First-principles data

According to PBE0-D3(BJ), gaseous [Bi(OEt)3]2 has a shortest Bi-O distance (centre to ligand) of 2.061 Å, a longest Bi-O distance (centre to ligand) of 2.650 Å, an intrinsic atomic orbital charge on the central Bi of 1.48 e, a Bader charge on the central Bi of 1.86 e and a distance between the two central atoms of 3.625 Å.